Simulation summary

| crystal | system | functional | remark | result |
|---|---|---|---|---|
| AlN (aluminum nitride) | Si-N pair (Si_Al–N_i), charge +1, spin 1/2, about Cs symmetry, nucleus: Al with 4 N at 1.87 to 1.89 Å, 4.21 Å from the atom with the most spin, mean of 2 alike | PBEsol on HSE06 geometries | the sign means little, as η is near 1 | quadrupole coupling constant CQ(²⁷Al) 1.01 MHz |
| α-Al2O3 | Hf-vacancy pair (Hf_Al–v_Al), charge -1, spin 1/2, about C1 symmetry, nucleus: Al with 6 O at 1.83 to 1.96 Å, 1.87 Å from the atom with the most spin | HSE06 | - | quadrupole coupling constant CQ(²⁷Al) -1.93 MHz; ηQ 0.24; Voronoi spin population of the atom -0.007 electrons; PAW-sphere s spin population of the atom -0.003 electrons; atomic p spin population ρp (PAW sphere) -0.005 electrons; atomic d spin population ρd (PAW sphere) -0.001 electrons |